{"compound": "ordinary-density a-SiO₂ from a bond-switching model, with one extra Ga atom", "system": "total charge +3, EF halfway between the band edges, sample mean over cells with the metal at each cell's lowest-energy site", "method": "HSE06 on r2SCAN geometries", "remark": "not checked against measurements; the glass is a bond-switching model", "dissolution energy with respect to a free Ga atom [eV]": 3.59}
{"compound": "Mo", "space_group": "Im3̄m", "system": "substitutional Ni", "method": "optB86b-vdW on r2SCAN geometries", "remark": "not checked against measurements", "impurity formation energy of Ni with μ_Ni = E_bulk(Ni) [eV]": 0.78}
{"compound": "interstitially incorporated K in amorphous Al₃O₃N", "system": "total charge +1, EF halfway between the band edges, sample mean over cells with the metal at each cell's lowest-energy site", "method": "PBEsol on r2SCAN geometries", "remark": "not checked against measurements; a learned potential made the glass; the glass settled further in some cells", "solution energy with bulk potassium as the reference state [eV]": -0.23, "dissolution energy with respect to a free K atom [eV]": -1.16}
{"compound": "interstitially incorporated Ni in amorphous Si₃N₄", "system": "total charge +2, EF halfway between the band edges, sample mean over cells with the metal at each cell's lowest-energy site", "method": "DFT (r2SCAN)", "remark": "not checked against measurements; a learned potential made the glass; the guest binds to a flaw of the glass in some cells", "solution energy with bulk nickel as the reference state [eV]": 2.54, "dissolution energy with respect to a free Ni atom [eV]": -2.05}
{"compound": "interstitially incorporated Al in amorphous Mo₂C", "system": "initial guess: largest voids, structure relaxed, mean across sites", "method": "RPBE on r2SCAN geometries", "remark": "not checked against measurements; a learned potential made the glass", "solution energy with bulk aluminum as the reference state [eV]": 0.88}
{"compound": "CoSi2", "space_group": "Fm-3m", "system": "Mo on Co's site", "method": "PBEsol on r2SCAN geometries", "remark": "not checked against measurements", "Mo impurity formation energy, referenced to bulk Mo and bulk Co [eV]": 2.89}
{"compound": "HfC", "space_group": "Fm3̄m", "system": "H trapped at a vacancy of C, H coordination: 6 Hf, incl. E_f(V_C) vs. elemental C, H source: H₂ gas", "method": "PBEsol on rescaled r2SCAN geometries", "remark": "not checked against measurements", "E_sol (no ZPE) [eV]": 0.27, "solution energy E_sol with r²SCAN ZPE [eV]": 0.27}
{"compound": "interstitial K in p-OSG (SiCOH), CH3/Si = 2/3", "system": "total charge +1, EF halfway between the band edges, sample mean over cells with the metal at each cell's lowest-energy site", "method": "r2SCAN+rVV10 on r2SCAN geometries", "remark": "not checked against measurements; the glass is a bond-switching model", "solution energy with bulk potassium as the reference state [eV]": -1.90, "dissolution energy with respect to a free K atom [eV]": -2.82}